HSE06+D3 gives Ca2Al2S5 (space group P-3m1) (in the unit cell of Ca2Al2Se5) a calculated lowest direct band-gap energy E_dir of 2.260 eV, an elastic modulus C11 of 66.05 GPa, an elastic modulus C12 of 17.45 GPa, an elastic modulus C13 of -5.14 GPa, an elastic modulus C33 of -10.00 GPa and an elastic modulus C44 of 3.59 GPa.